First-principles data

OFR2 run on NaSrAlH6 [F-43m] finished: CBM effective mass = 0.54 m0
r²SCAN run on tetragonal Ga2ZnSiAs4 [I-42m, No. 121], +1% isotropic strain within the (100) plane finished: volume = 22.3 Å³ per atom
PET-OMat-S (machine-learned potential) run on orthorhombic V2W2CN3 [Cmmm, No. 65] finished: frequency of the lowest Γ-point optical mode (negative values denote imaginary frequencies) = -56.07 cm^-1
N12 run on orthorhombic AlGa2NP2 [Imm2, No. 44], -2% isotropic strain within the (001) plane finished: strain energy per atom = 7.308 meV atom⁻¹, mean in-plane stress (negative in compression) = -3.596 GPa
HSE06 run on MoRh [P-6m2] (remark: without LO-TO splitting) finished: highest phonon wavenumber at q = 0 (without LO–TO splitting) = 180 cm^-1
PET-OMAD-S (machine-learned potential) run on rhombohedral Al2B3P4Sb [R3m, No. 160] finished: formation energy per atom = -0.11 eV/atom
rMS-RPBEl run on tetragonal Sn3HfO8 [P-4m2, No. 115], -1% [001] uniaxial strain finished: volume = 14.1 Å³ per atom
r²SCAN run on cubic lead metasilicate (PbSiO3) [Pm-3m, No. 221], -4.5% isotropic strain within the (001) plane (remark: doubtful: two programs disagree under PBEsol) finished: refractive index difference n_e − n_o = -0.048; vs experiment: unstrained PbSiO3 (alamosite, P2/c): size of the birefringence 0.021 (single crystal, at 589 nm)
r²SCAN run on triclinic CuGeF6 [P-1, No. 2] finished: formation energy per atom = -2.34 eV/atom
LDA run on orthorhombic MgSrGe [Pnma, No. 62] finished: formation energy per atom = -0.60 eV/atom
HSE06 run on tetragonal cesium tellurate (Cs2TeO4) [I4/mmm, No. 139], constrained to the Rb2TeO4 lattice (remark: doubtful: two programs disagree under PBEsol) finished: theoretical band gap E_g = 2.97 eV
SevenNet-l3i5 (machine-learned potential) run on tetragonal Pd5AgV2 [I4/mmm, No. 139] (remark: not the ground state) finished: stiffness matrix element C44 = 80.93 GPa, Poisson's ratio (Hill) = 0.345, longitudinal wave speed c_L in a polycrystal = 4.826 km/s, transverse wave speed c_T in a polycrystalline solid = 2.350 km/s, Debye temperature Θ_D from the average sound velocity = 317.6 K
r²SCAN run on monoclinic W3MoO12 [Pm, No. 6] finished: frequency of the lowest Γ-point optical mode (negative values denote imaginary frequencies) = -75.70 cm^-1
MS0 run on tetragonal GaNi2Ta [P4/mmm, No. 123] finished: electronic DOS in a window of about ±0.2 eV centered on the Fermi energy = 0.674 states/eV per atom, average Fermi velocity = 4.799 10⁵ m/s
MACE-MPA-0 (machine-learned potential) run on hexagonal CuPdLa2Ge2 [P-6m2, No. 187], P = 1.5 GPa finished: frequency of the lowest Γ-point optical mode (negative values denote imaginary frequencies) = 36.68 cm^-1
r²SCAN run on hexagonal Ni3La2Ge [P-6m2, No. 187], +0.5% isotropic strain within the (0001) plane (remark: without LO-TO splitting) finished: highest phonon wavenumber at q = 0 (without LO–TO splitting) = 233 cm^-1
PBEsol run on tetragonal AlPt6Ta [P4/mmm, No. 123] finished: stiffness matrix element C33 = 375.4 GPa, stiffness matrix element C44 = 132.3 GPa, Poisson's ratio (Hill) = 0.318, longitudinal wave speed c_L in a polycrystal = 4.672 km/s, transverse wave speed c_T in a polycrystalline solid = 2.416 km/s, Debye temperature Θ_D from the average sound velocity = 326.4 K
evGW0@r²SCAN run on trigonal Zr2HfBa3O9 [P-3m1, No. 164], +1.12% [0001]/[11-20] shear strain finished: theoretical band gap E_g = 5.06 eV
PBEsol run on hexagonal BaSiTeO6 [P-6c2, No. 188] (remark: doubtful) finished: harmonic mean of the directional hole effective masses = 1.832 m0
PBEsol run on Mo3AsP2 [P-6m2], on the lattice of Ta3AsP2 finished: phonon contribution to the basal-plane electrical resistivity at 300 K = 19.79 μΩ cm, c-axis electron-phonon resistivity at 300 K = 15.09 μΩ cm, electron-phonon mass enhancement parameter λ = 0.339, 300 K electron mean free path = 6.759 nm
PBEsol run on cubic Zn2AuZr [Fm-3m, No. 225], constrained to the TiAuZn2 lattice finished: electron-phonon mass enhancement parameter λ = 0.605, 300 K electron mean free path = 4.934 nm
MACE-MPA-0 (machine-learned potential) run on A15 tungsten, -1.2% isotropic strain within the (110) plane finished: strain energy per atom = 5.188 meV atom⁻¹, mean in-plane stress (negative in compression) = -4.414 GPa
r²SCAN run on monoclinic Al5Ti [C2/m, No. 12] finished: electronic DOS in a window of about ±0.2 eV centered on the Fermi energy = 0.622 states/eV per atom, ⟨ρλ⟩ (orientational average) = 10.35 10⁻¹⁶ Ω m²
SevenNet-0 (machine-learned potential) run on orthorhombic AgPt2Pd2La [Imm2, No. 44], constrained to the SrPd2Pt2Ag lattice finished: frequency of the lowest Γ-point optical mode (negative values denote imaginary frequencies) = 37.24 cm^-1
PBEsol run on Hg7S2Se3Te2 [R3m] finished: theoretical band gap E_g = 0.00 eV
r²SCAN run on rock-salt barium monoxide, P = 2 GPa finished: volume = 20.8 Å³ per atom
r²SCAN+rVV10 run on orthorhombic GaIn4P5 [Imm2, No. 44] finished: harmonic mean of the directional hole effective masses = 0.191 m0
r²SCAN+D3(BJ)-ATM run on Ca2ThTe3S [Amm2] finished: theoretical band gap E_g = 1.62 eV
PET-OMat-S (machine-learned potential) run on tetragonal Sn3Fe2Si [I4mm, No. 107] finished: G_VRH = 35.44 GPa, E_Hill = 92.20 GPa, highest zone-center phonon frequency of the computed cell = 284.6 cm^-1, enthalpy of mixing ΔH_mix from the P4/mmm end members FeSi2 and FeSn2 = 95.91 meV atom⁻¹, Poisson's ratio (Hill) = 0.301
HSE12s run on white tin (tin) finished: electronic DOS in a window of about ±0.2 eV centered on the Fermi energy = 0.405 states/eV per atom, average Fermi velocity = 14.66 10⁵ m/s
TASK run on LiZrNO [P-6m2] finished: harmonic mean of the directional hole effective masses = 1.280 m0
PBEsol run on trigonal Zn5HgS6 [P3m1, No. 156] finished: stiffness matrix element C13 = 47.77 GPa, stiffness matrix element C33 = 141.3 GPa, stiffness matrix element C44 = 25.71 GPa, Poisson's ratio (Hill) = 0.323, longitudinal wave speed c_L in a polycrystal = 4.802 km/s, transverse wave speed c_T in a polycrystalline solid = 2.454 km/s